First-principles data

At the HSE06 hybrid DFT level, a Fe_Al center in 2H-AlN (charge -1, spin 2, about Cs symmetry, nucleus: Al with 4 N at 1.84 to 1.91 Å, 3.13 Å from the atom with the most spin, mean of 2 alike) (remark: the isotropic part lacks core polarization) shows an isotropic ²⁷Al hyperfine coupling a of 1.54 MHz and an axial ²⁷Al hyperfine coupling b (A∥ = a + 2b) of 0.59 MHz.
According to DD-PBE0 on HSE06 geometries, the Zn_Al-H_i complex in sapphire (Al2O3) (charge +2, spin 1, about C1 symmetry, nucleus: Al with 6 O at 1.83 to 2.02 Å, 2.0 Å from the atom with the most spin) (remark: the isotropic part lacks core polarization) has an isotropic ²⁷Al hyperfine coupling a of -12.9 MHz and an axial ²⁷Al hyperfine coupling b (A∥ = a + 2b) of -0.51 MHz.